Calculated properties

isolated HfO₂(111) slab of 5 cation planes constructed from the rhombohedral R3 phase, 5.1 × 5.1 × 5.1 Å cell setting, extra F⁻ on the positive side and F in place of O on the negative side, 1 each per 44 Å² cell; PBEsol on r2SCAN+rVV10 geometries (remark: not checked against measurements); bulk energy difference ΔE, parent phase minus monoclinic (P21/c) phase: 192.5 meV per cation
free-standing (111) slab of nonpolar orthorhombic (Pbcn) ZrO₂ with 2 cation layers, clean slab, indexed to a 5.0 × 5.6 × 5.2 Å bulk cell; HSE06 on r2SCAN+rVV10 geometries (remark: not checked against measurements); bulk energy difference ΔE, parent phase minus monoclinic (P21/c) phase: 112.1 meV per cation
isolated slab with 5 metal-atom layers built from bulk P42/nmc Hf₀.₅Zr₀.₅O₂ in the (101) orientation, indices in the a, b, c = 3.6, 3.6, 5.2 Å setting, Hf/Zr alternating plane by plane, after adsorption of 3 NH₃ per side per 45 Å² cell; one-shot HSE06 on r2SCAN+rVV10 orbitals and geometries (remark: not checked against measurements); bulk energy difference ΔE, parent phase minus monoclinic (P21/c) phase: 125.9 meV per cation